DFT results

## β-Si3N4(0001) with 6.0 NH2 and 6.0 NH per nm², band of the Si-N stretch of NH2 bonded to Hf and Si (mixed with the motion of the slab's own bonds; symmetric Si-N stretch of N bonded to Hf and two Si; 5 modes per cell) at the reacting site after the step N-HfCl2(NH2)* + NH3 → N-HfCl(NH2)2* + HCl (earlier: HfCl4 binds at N-H and loses Cl as HCl, then NH3 replaces the grafted group's Cl with NH2, releasing HCl), 1.5 nm² cell
PBEsol results
remark: the product may have lower forms
mean length of the stretching bonds: 1.759 Å

## α-cristobalite SiO2(101) with 4.9 single silanols per nm², band of the O-H stretch of hydrogen-bonded OH bonded to Si (the higher in wavenumber of 2 such; one mode per cell) at the reacting site before the step Ta-O-H* + HfCl4 → Ta-O-HfCl3* + HCl (earlier: TaCl5 binds at O-H and loses Cl as HCl, then H2O replaces the grafted group's Cl with OH, releasing HCl (four times)), 1.6 nm² cell
PBEsol results
mean length of the stretching bonds: 0.991 Å

## a-InGaZnO4 surface at a coverage of 6.9 OH/nm², band of the antisymmetric Si-H stretch of SiH2 bonded to two O (one mode per cell) at the reacting site after the step O-SiH2(NEt2)* + H2O → O-SiH2(OH)* + HNEt2 (earlier: SiH2(NEt2)2 binds at O-H and loses NEt2 as HNEt2), A_cell = 1.2 nm²
rev-vdW-DF2 results
remark: one small patch, and a learned potential made the glass; the product may have lower forms
mean length of the stretching bonds: 1.507 Å

## H-passivated Si(100)-2×1 surface made up of H–Si–Si–H dimers, band of the Si-H stretch of SiH bonded to three Si (the 3rd highest in wavenumber of 3 such; one mode per cell) at the reacting site after the step Si-H* + Ir(acac)3 → Si-Ir(acac)2* + Hacac, A_cell = 1.2 nm²
rev-vdW-DF2 results
remark: the product may have lower forms
mean length of the stretching bonds: 1.511 Å

## hydroxylated α-Al2O3(0001) surface with 15.3 bridging OH groups per nm², band of the Al-O stretch of O bonded to two Al and Ru (mixed with the bend of CH bonded to two C and Ru; one mode per cell) at the reacting site after the step O-H* + Ru(EtCp)2 → O-Ru(EtCp)* + EtCpH, A_cell = 1.4 nm²
rev-vdW-DF2 results
remark: the product may have lower forms
mean length of the stretching bonds: 1.784 Å